Simulation summary

Crystal, Symmetry, Case, Functional, Remark, Result
KH, Fm-3m, -, GGA-PBEsol, -, hole conductivity effective mass (directional harmonic mean) 1.076 m_0; isotropic shear modulus μ (Hill approximation) 11.43 GPa; isotropic Young's modulus in the Voigt–Reuss–Hill (VRH) scheme 27.46 GPa; elastic modulus C11 33.67 GPa; elastic modulus C12 6.18 GPa; elastic modulus C44 10.10 GPa
cesium silver antimony chloride double perovskite, -, -, WC, -, hole conductivity effective mass (directional harmonic mean) 0.349 m_0
trigonal BeCdZnTe3, P3m1, -, GGA-PBE, -, hole conductivity effective mass (directional harmonic mean) 0.256 m_0; isotropic shear modulus μ (Hill approximation) 21.01 GPa; isotropic Young's modulus in the Voigt–Reuss–Hill (VRH) scheme 54.29 GPa; elastic modulus C11 71.34 GPa; elastic modulus C12 27.60 GPa
MgS2, Pa-3, -, GGA-PBEsol, doubtful, hole conductivity effective mass (directional harmonic mean) 0.946 m_0
rhombohedral rubidium dichloroiodide, R-3m, -, TPSS, -, hole conductivity effective mass (directional harmonic mean) 1.382 m_0
B1 barium sulfide, -, (111) in-plane biaxial strain of +1.5%, RPBE, -, hole conductivity effective mass (directional harmonic mean) 0.645 m_0
rhombohedral RbBiS2, R-3m, -, revPBE, -, hole conductivity effective mass (directional harmonic mean) 0.861 m_0
rhombohedral TiSiC2, R3m, -, GGA-PBEsol, -, hole conductivity effective mass (directional harmonic mean) 1.374 m_0; isotropic shear modulus μ (Hill approximation) 63.96 GPa; isotropic Young's modulus in the Voigt–Reuss–Hill (VRH) scheme 172.5 GPa; elastic modulus C11 349.4 GPa; elastic modulus C12 113.5 GPa
hexagonal lanthanum oxysulfide, P-3m1, (0001) in-plane biaxial strain of +1.5%, GGA-PBEsol, -, hole conductivity effective mass (directional harmonic mean) 1.762 m_0; E(ε) − E(0) 4.721 meV/atom; mean biaxial stress (tension positive) 2.661 GPa
quartz (silica), P3121, (0001) in-plane biaxial strain of +1%, PBE+D3(BJ), doubtful, hole conductivity effective mass (directional harmonic mean) 3.360 m_0
rock-salt calcium sulfide, -, (001) in-plane biaxial strain of +1.5%, GGA-PBEsol, -, hole conductivity effective mass (directional harmonic mean) 0.481 m_0; isotropic shear modulus μ (Hill approximation) 39.77 GPa; isotropic Young's modulus in the Voigt–Reuss–Hill (VRH) scheme 96.31 GPa; E(ε) − E(0) 4.523 meV/atom; mean biaxial stress (tension positive) 2.098 GPa
Ruddlesden-Popper Ba2SnO4, I4/mmm, +1.6% uniaxial strain along [001], GLLB-SC, -, hole conductivity effective mass (directional harmonic mean) 1.821 m_0
Li3As, Fm-3m, -, GGA-PBE, -, hole conductivity effective mass (directional harmonic mean) 0.344 m_0
cubic boron nitride, -, "(110) in-plane biaxial strain of +3%, no out-of-plane cell relaxation", GGA-PBEsol, -, hole conductivity effective mass (directional harmonic mean) 0.541 m_0; E(ε) − E(0) 32.03 meV/atom; mean biaxial stress (tension positive) 27.71 GPa
antifluorite Li2Se, Fm-3m, at 3 GPa, r²SCAN+D4, -, hole conductivity effective mass (directional harmonic mean) 0.589 m_0
Al2PAs, P-4m2, "+2% biaxial strain in the (001) plane, other dimensions held", PBE+D3(BJ), -, hole conductivity effective mass (directional harmonic mean) 0.278 m_0; E(ε) − E(0) 9.263 meV/atom; mean biaxial stress (tension positive) 3.333 GPa